Simulation summary

## decomposition of SiClI* to SiI* and Cl* on the Sc/Si-terminated (010) surface of ScSi indexed with c < a < b
rev-vdW-DF2 results
remark: not checked against measurements
reaction energy for separately adsorbed reactants and products: -1.66 eV

## arsenic-substituted GaN in the wurtzite structure at an anion-site concentration of 4.17%, unstrained Ga48N46As2 supercell
r2SCAN+rVV10 results
remark: not checked against measurements
basal-plane static dielectric constant at fixed strain: 10.01
static dielectric constant parallel to c at constant strain, ε∥^S: 11.36

## Al(C2H5)2(EtCp) adsorbed on Al-terminated NiAl(100)
optB88-vdW//rev-vdW-DF2 results
remark: the same calculation in rev-vdW-DF2 missed its lab check; an adsorbate's ring lies on the surface, and has nearly left its metal; some starts fell apart, so it may be short-lived
adsorption energy E_ads (negative = bound): -3.00 eV
formation energy with Al(s), CH4(g) and H2(g) as reference states: 6.50 eV

## reaction HCO* → CO* + H* on Si-terminated ZrSi2(021) (axes c < a < b)
harmonic transition-state theory on r2SCAN+rVV10//rev-vdW-DF2 results
remark: the same calculation in rev-vdW-DF2 missed its lab check on barriers
log10 kf(200 °C) in s⁻¹: 2.7
log10 kf(300 °C) in s⁻¹: 4.5
log10 kf(400 °C) in s⁻¹: 5.8
log₁₀(k_−1/s⁻¹), reverse step, per site with θ = 1 for each reacting adsorbate, T = 300 °C: 2.3

## bare tetragonal SrTiO3(001), SrO-ended, ordered monolayer of the thiol C10H5F17S (R-SH → RS* + H*, R = 1H,1H,2H,2H-perfluorodecyl, H* on a surface anion), grafting density 3.3 molecules/nm², 1 per simulation cell
optB88-vdW on rev-vdW-DF2 geometries results
remark: not checked against measurements
ΔE_rxn per molecule (vs uncoated surface + gas, negative if favourable): -2.39 eV

## substrate-free Hf0.5Zr0.5O2 film with a thickness of 8 cation layers, cut parallel to the (101) plane of the polar Pca21 crystal, polar c axis, alternating Hf and Zr planes, 1 O adsorbed as peroxide on each surface per 37 Å² cell
LDA on r2SCAN+rVV10 geometries results
remark: not checked against measurements; it may have no barrier to the lower form; only metastable
electron potential energy in vacuum outside the positive polar surface minus that outside the negative one: -2.05 eV

## initially bare diamond(100), with symmetric dimers (2×1), after adsorbing 4.0 HF per nm², reaction HF(g) → HF(surface, split or whole), surface unit cell of 1.01 nm²
RPBE//r2SCAN+rVV10 results
remark: r2SCAN+rVV10 missed its lab check on metals; r2SCAN+rVV10's magnetism here may be an artefact
mean energy change of the reaction on going from zero to this coverage: -2.73 eV
incremental reaction energy, averaged from 1.0 per nm² up to this coverage: -2.74 eV

## bilayer of GaSe-type Ga2SSe (S-Ga-Ga-Se from the bottom) on PtSe2 midway between AbC AbbA and AbC BccB stacking, sites labeled bottom to top, uppercase for anions and lowercase for cations, strained to the same lattice parameter
LDA results
remark: not checked against measurements
energy relative to AbC AbbA stacking: 26.07 meV per unit cell
van der Waals gap (distance between facing atomic planes): 3.073 angstrom
electrostatic potential jump from the vacuum below to the vacuum above: 329.2 mV

## aqueous cleavage of the Ge-Ge bond of Ge(OH)3-GeH3 (a cluster model of germanium) by acid hydrolysis with H3O⁺, plus 3 explicit H2O, etchant conc. 1 M, proceeding associatively
ωB97M-V/SMD//B3LYP-D4 results
remark: this method missed its lab check; in ωB97M-V/SMD it lies below a neighboring minimum, so is no barrier from that side; probably too high, as the hydronium must stay beside the bond
G(TS3, 2 H transfers) − ΣG(isolated reactants) at 25 °C: 191.4 kJ mol⁻¹

## Ni (Fm-3m, No. 225), open [11-2] step on the (111) surface, obtained from the unreconstructed stepped (132) surface with single-layer steps and 4.9 Å terraces
r2SCAN+rVV10 on rescaled PBEsol geometries results
remark: this method missed its lab check
ledge formation energy per edge repeat unit: 902 meV
step line energy: 212.2 meV/Å

## NH2- and H-covered (10-10) face of GaN (one NH2 on each topmost gallium, one H on each topmost nitrogen), etch step *Ga + *NH + HF(g) + NH3(g) → *Ga-F + *NH-H + NH3(g) (HF splitting its H-F bond over Ga and NH, with NH3 as the proton's relay), 0.99 nm² supercell
rev-vdW-DF2//r2SCAN+rVV10 results
remark: not checked against measurements; a barrierless path may exist; a higher saddle may lie on the way; other bonds change too; the saddle covers only a later part of the step
kinetic barrier relative to an intermediate state: 0.61 eV
TS energy relative to isolated reactants: -0.68 eV
overall activation energy (maximum energy rise from any state to any later state, desorption included): 1.34 eV

## SiC (P63mc, No. 186), Ga replacing Si at an edge-type threading dislocation with an a-type Burgers vector, 4H stacking, [0001] line with b = 1/3⟨11-20⟩, glide on (1-100), lowest-energy reconstruction found for the core, single defect per 10.1 Å length of dislocation
r2SCAN results
nearest-neighbour distance of Ga in the bulk, charge state -1: 2.00 angstrom
Löwdin atomic charge on Ga in the bulk (q = -1): 0.53 e

## RuCp2 adsorbed on bare β-Si3N4(0001), 0.67 intact molecules per nm²
ωB97M-V//r2SCAN+rVV10 results
remark: not checked against measurements; partly dissociated, with a bond stretched by over 18%; the surface is metastable, as it has a lower form
adsorption energy (negative if bound): -3.13 eV

## ordered GeSe0.75S0.25 (P-1, No. 2), Br_Se, alloy with ordered site occupancy, 2i crystallographic site with 3 adjacent germanium atoms, 2.56 Å away on average
HSE06 results
dNN(Br–Ge) at q = +1: 2.64 angstrom
off-centre displacement of the Br atom at charge +1: 0.11 angstrom
dNN(Br–Ge) at q = -1: 2.62 angstrom
off-centre displacement of the Br atom at charge -1: 0.06 angstrom

## CH3NCCH on the θ-CuAl2(101) surface terminated by Al and Cu
rev-vdW-DF2 results
minimum adsorbate–surface C–Al distance: 2.10 angstrom
minimum adsorbate–surface C–Cu distance: 2.17 angstrom
minimum adsorbate–surface N–Al distance: 1.97 angstrom
minimum adsorbate–surface N–Cu distance: 2.17 angstrom
carbon–hydrogen bond length in the adsorbate: 1.10 angstrom
C–C bond length in the adsorbate: 1.43 angstrom

## amorphous Ga-Zn oxide (Ga:Zn = 1:2), Ga atom (bonded to 4 O; 3.43 Å from the defect) at interstitial H (charge -1; as a hydroxyl; nearest metals Zn at 2.4 Å, Zn at 2.4 Å, Ga at 2.5 Å, Zn at 2.9 Å and Zn at 3.1 Å)
r2SCAN results
remark: not checked against measurements; a learned potential made the glass; metals trap two of the electrons, and in HSE06 such forms are almost never as stable as charge +1; includes a lasting rearrangement of the glass; without the cell's charged background, about 0.2 eV higher per unit of positive charge; with the core hole its sign may differ
Ga 1s XPS binding energy shift (initial-state approximation) referenced to the mean of all Ga sites in the defect-free film: -0.09 eV
Ga 1s binding energy shift in the initial-state approximation, relative to the same atom without the defect: 0.00 eV

## α-cristobalite SiO2(101) with a single-silanol density of 4.9 nm⁻², band of the O-O stretch of OH bonded to Hf and O (one mode per cell) at the reacting site after the step O-HfCl3* + H2O2 → O-HfCl2(OOH)* + HCl (earlier: HfCl4 binds at O-H and loses Cl as HCl), 1.6 nm² supercell
rev-vdW-DF2 results
remark: such values missed their lab check in r2SCAN+rVV10; the product may have lower forms
ν̃_harm: 851 cm-1

## substrate-free HfO2 film with a thickness of 8 cation layers, cut parallel to the (101) plane of the polar Pca21 crystal, polar axis along c, 4 H2O adsorbed on each surface per 36 Å² cell
LDA on r2SCAN+rVV10 geometries results
remark: not checked against measurements; it may have no barrier to the lower form; some molecules are loosely bound and turn easily; sensitive to the arrangement of H; only metastable
electron potential energy in vacuum outside the positive polar surface minus that outside the negative one: -1.12 eV

## Ti-on-Al substitutional defect at a CsCl-type RuAl Σ5 (210)[001] symmetric tilt CSL boundary, segregant areal density 0.84 nm^-2
PBEsol + Landauer transport results
remark: the same calculation in r2SCAN missed its lab check on pure metals' clean boundaries; the solute hardly binds there; the solute's site lies off the boundary plane; may not be converged
additional specific resistance due to the solute: 0.040 fΩ m²
resistance-area product: 1.73 fΩ m²
average probability of electron reflection: 69.9 %
area-normalised Landauer conductance, G/A: 0.4029 ×10¹⁵ S/m²

## hydroxylated anatase TiO2(001) at a terminal OH coverage of 4.7 nm⁻², C atom (in C4H13N2Si; bonded to 3 H and N; 4.1 Å above the adsorbate-free surface's top heavy atom; one of 3 alike) of the adsorbed product of the step O-H* + SiH(NMe2)3 → O-SiH(NMe2)2* + HNMe2, adsorbate coverage of 0.78 per nm²
r2SCAN ΔSCF on r2SCAN+rVV10 geometries results
remark: its lab check passed, but had no case like this; the real surface's full reconstruction is left out; the product may have lower forms
C 1s core ionization energy (relative to the vacuum level of the surface with no adsorbate, calibrated using one experimental peak): 291.43 eV

## rutile GeO2 (P42/mnm, No. 136), Fe_Ge, charge 0, spin 1, about D2h symmetry, nucleus: O with 3 Ge at 1.87 to 1.93 Å, 4.31 Å from the atom with the most spin, mean of 2 alike
PBEsol on HSE06 geometries results
isotropic part of the ¹⁷O hyperfine tensor: 0.28 MHz
anisotropic ¹⁷O hyperfine coupling constant b (A∥ = a + 2b): 0.29 MHz
eQV_zz/h at the ¹⁷O nucleus: 7.97 MHz
local spin population from Voronoi analysis: -0.002 electrons

## Sc-substituted polar orthorhombic HfO2 with Sc on 6.25% of cation sites and 1.56% of the O sites vacant to compensate it, (001) epitaxial film, biaxial strain of -1%, alloy modelled by one Hf30Sc2O63 SQS, spatially uniform switching by oxygen transit through the metal planes, via Pbcm
LDA results
remark: not checked against measurements
polarization reversal barrier: 156.5 meV per formula unit
reaction energy of polarization switching, E_final − E_initial, without dopant rearrangement: 1.7 meV per formula unit
Ps = ΔP/2 along the c axis: 67.0 μC/cm2

## reaction MoH2(EtCp)2* → MoH2(EtCp)* + (EtCp)* on Mo(110) precovered with 9.1 CO per nm², 1.75 nm² surface supercell
RPBE//rev-vdW-DF2 results
remark: the barrier may be far too high, as the path may not begin at the reactant's lowest pose; the barrier may be far too high, as the top wasn't joined to the reactant; no saddle, as the path falls straight to the products
energy of the highest point on the proposed path relative to the gas-phase reactant: 2.25 eV

## Si-H bond of Si(SiH3)(OH)2-H, a model cluster for silicon, oxidized by aqueous H2O2 in the presence of NH3, extra explicit H2O: 3, etchant: 1 M and preassociated, oxidation: multistep
ωB97M-V/SMD//B3LYP-D4 results
remark: this method missed its lab check
free energy of the pre-reaction complex with respect to the isolated reactants at 25 °C: 25.6 kJ mol⁻¹
free energy of the Si–O bond-forming transition state TS1 relative to the isolated reactants at 25 °C: 52.4 kJ mol⁻¹
ΔGIM relative to the sum of the isolated reactants (adduct intermediate, T = 25 °C): 27.3 kJ mol⁻¹
ΔG‡ of TS2 for H transfer with O–H formation, Si–H cleavage and O–O cleavage at 25 °C, measured from the separated reactants: 76.8 kJ mol⁻¹
Gibbs free energy of the product complex relative to the separated reactants at 25 °C: -427.6 kJ mol⁻¹